DFT results

SiO2 on the polar faces of 4H-SiC (model 4), Si vacancy (charge -3; spin moment 1 μB; 3.9 Å into the 4H-SiC from the interface at the C face (000-1) of 4H-SiC; nearest its centre are C at 2.0 Å, C at 2.1 Å and C at 2.1 Å) in a stack by PBEsol on HSE06 geometries (remark: atoms' shifts narrowly missed their lab check; one small model of the interface) => defect-induced initial-state C 1s core-level shift for one atom 2.0 Å from the defect center -2.37 eV, defect-induced chemical shift of the carbon 1s binding energy (initial state, one atom, 3rd highest value among 3 environments at 2.1 Å from the defect centre) -2.56 eV, initial-state C 1s BE shift due to the defect for the atom with the 2nd highest of 3 distinct values 2.1 Å from its center -2.50 eV, defect-induced ΔE_B(C 1s) (initial state, one atom 2.1 Å from the defect center, highest of 3 distinct values there) -1.42 eV, mean initial-state Si 2p core-level shift (CLS) in binding energy due to the defect for 5 atoms at 3.0 Å from its centre (lower in value of 2 inequivalent sets there) -1.46 eV, defect-induced Si 2p XPS binding energy shift in the initial-state approximation for the one atom of the higher-valued of 2 types located 3.0 Å from the center of the defect -1.41 eV